r²SCAN on r²SCAN+rVV10 geometries predicts that one triplet O2 molecule in hydrogenated amorphous silicon carbonitride (SiCN:H) with 39% H (modelled as Si36N22C28H54) (at one cell's bottleneck, centred 1.9 Å from the nearest atom of the undisturbed glass, closest contact O to H 2.30 Å) (remark: not checked against measurements; the glass is a bond-switching model; the search can miss sites where the gas takes an electron or reacts) has a barrier to permeation (highest point of the easiest path through the glass, relative to the free gas) of 0.21 eV and a barrier to diffusion (highest point of the easiest path through the glass, relative to the lowest site) of 0.30 eV.

LAK gives Ta3Ni2Si [Fd-3m] (r2SCAN structure) a ballistic conductance per area (across the (001) plane) of 0.203 ×10¹⁵ S/m², a ballistic conductance per area (across the (110) plane) of 0.211 ×10¹⁵ S/m² and a ballistic conductance per area (across the (111) plane) of 0.215 ×10¹⁵ S/m².

HSE06 on r²SCAN geometries gives an O atom (neighbours Zn at 1.97 Å (which has 4 O), In at 2.10 Å (5 O), In at 2.15 Å (5 O), In at 2.55 Å (6 O); 3.25 Å from the defect) at interstitial H (charge -1; as H on metal; nearest metals Ga at 1.6 Å, In at 2.7 Å, Zn at 2.8 Å, In at 3.1 Å and Ga at 3.5 Å) in amorphous In-Ga-Zn-O (In:Ga:Zn = 2:2:1) (remark: such values missed their lab check; a learned potential made the glass; usually not the lowest form at this charge; includes a lasting rearrangement of the glass) a quadrupole coupling C_Q of ¹⁷O of 3.50 MHz and a field-gradient asymmetry η of 0.56.

rev-vdW-DF2 gives an adatom of Se on the Se face on free-standing monolayer WSSe (Janus 2H) (remark: not checked against measurements) a binding energy of the free neutral atom to the sheet (positive if bound) of 1.36 eV.

PBEsol ΔSCF on r²SCAN+rVV10 geometries predicts that a surface N atom (bonded to 2 H and Si, and to Al of the adsorbate; donating an H bond to N; 0.1 Å below the adsorbate-free surface's top heavy atom) beside intact adsorbed AlMe2Cl on Si(100)-2×1 surface saturated with H–Si–Si–NH2 dimers, all oriented the same way within a row (coverage 0.85 per nm²) (remark: its lab check passed, but had no case like this) has a core-level N 1s binding energy (from the vacuum level of the adsorbate-free surface, calibrated to one measured line) of 403.38 eV.

HSE06 hybrid DFT predicts that a vacancy of Si next to interstitial H in zinc-blende SiGe [F-43m] (an ordered alloy, charge 0, spin 1/2, about Cs symmetry, nucleus: Si with 4 Ge at 2.40 to 2.41 Å, 6.08 Å from the atom with the most spin, mean of 2 alike) (remark: the isotropic part lacks core polarization) has a principal ²⁹Si hyperfine value (smallest in size) of -9.33 MHz, a principal ²⁹Si hyperfine value (middle in size) of -9.84 MHz and a principal ²⁹Si hyperfine value (largest in size) of -16.9 MHz.

PBEsol (partly with r²SCAN force constants) + T-matrix gives Rh on Si's site in 3C-SiC [F-43m] (charge +1) (remark: not checked against measurements; the defect's scattering is probably a little low; a weak resonance can come from the cell's size; from a small supercell, whose images affect the defect strongly) a resonant phonon-scattering frequency of 4.3 THz.

ωB97M-V//ωB97X-D3(BJ) predicts that an intermediate of the gas-phase oxidative addition Ir(acac)(CO) + CH4 → IrH(acac)(CH3)(CO) (singlet, with both the old and the new bonds; acac: acetylacetonate) (remark: not checked against measurements) has an enthalpy at 298 K relative to the separated reactants of -82.4 kJ/mol.

r²SCAN+rVV10 predicts that Nb adatom on freestanding h-BN (monolayer) with a four-atom pore, made by removing one N and its three neighbours, with all 6 rim atoms replaced by O (remark: this method missed its lab check; the top is a crossing of two electronic states) has an energy relative to the free atom (at the transition state for passing through) of -0.42 eV, an energy relative to bulk Nb (at the transition state for passing through) of 6.34 eV and an energy relative to an adatom on the pristine sheet (at the transition state for passing through) of 0.51 eV.

B2GP-PLYP-D3(BJ)//ωB97X-D3(BJ) predicts that the gas-phase dissociative ionization e⁻ + YH2(OH) → YH(OH) + H⁺ + 2 e⁻ (remark: not checked against measurements) has a thermochemical threshold energy at 0 K of 16.49 eV.

r²SCAN+rVV10 predicts that (3-aminopropyl)triethoxysilane adsorbed on amorphous SiO2 with 4.1 OH per nm² (coverage 0.69 per nm², intact) (remark: one small patch, and a learned potential made the glass; the surface is metastable, as it has a lower form) has a deformation energy of the surface of 0.42 eV, a deformation energy of the adsorbate of 0.13 eV, an interaction energy of the deformed adsorbate and surface of -2.38 eV and a nonlocal dispersion term of the adsorption energy of -0.66 eV.

rev-vdW-DF2 predicts that *MoOI2 → *MoOI + *I on Mo(110) predosed with oxygen to 10.7 atoms nm⁻² (1.12 nm² cell) (remark: this method missed its lab check on clean surfaces' barriers; the layer rearranges into a higher form than its reference, and a lower one may exist; the layer has a lower arrangement that the search missed; the barrier may be too high, as the path starts above the reactants' lowest state; no saddle, and the path may rise further) has an energy of the proposed path's top above the separately adsorbed products of 2.46 eV.

r²SCAN ΔSCF on r²SCAN+rVV10 geometries predicts that a surface Al atom (bonded to 6 Ni and 2 Al, and to 2 F of the adsorbate; 0.2 Å above the adsorbate-free surface's top heavy atom) beside reacted XeF2 (split into Xe (with no bond to the surface) and 2 × F (on Al)) on clean (110)-oriented NiAl surface (coverage 1.08 per nm²) (remark: its lab check passed, but had no case like this; its calibration, in a metal, may not carry over; other products may be lower) has a core-level Al 2p3/2 binding energy (from the Fermi level, calibrated to one measured line) of 73.62 eV.

r²SCAN + T-matrix and Boltzmann transport predicts that C on As's site in zinc-blende AlAs [F-43m] (charge -1, no free-carrier scattering, 1e20 defects/cm³) (remark: this method missed its lab check on dopants that give free carriers; the defect's scattering is probably a little low) has a mean phonon-defect scattering rate from the force-constant change alone (0.5 THz) of 0.0036 ns⁻¹, a mean phonon-defect scattering rate from the force-constant change alone (1 THz) of 0.079 ns⁻¹, a mean phonon-defect scattering rate from the force-constant change alone (1.5 THz) of 0.66 ns⁻¹, a mean phonon-defect scattering rate from the force-constant change alone (2 THz) of 3.4 ns⁻¹, a mean phonon-defect scattering rate from the force-constant change alone (3 THz) of 38 ns⁻¹ and a mean phonon-defect scattering rate from the force-constant change alone (4 THz) of 83 ns⁻¹.

LAK + Boltzmann transport with a constant mean free path gives CuZrSi2 [No. 129] (r2SCAN structure) (remark: the same calculation in r2SCAN missed its lab check) an apparent carrier density from the size of the mean Hall coefficient at 295 K of 1.25 ×10²² cm⁻³ and a Hall mobility at 295 K per nm of mean free path of 3.25 cm²/(V s).

B2GP-PLYP-D3(BJ)//ωB97X-D3(BJ) gives the gas-phase dissociative ionization e⁻ + SiMeF → SiF⁺ + CH3 + 2 e⁻ (remark: not checked against measurements) a thermochemical threshold energy at 0 K of 10.46 eV.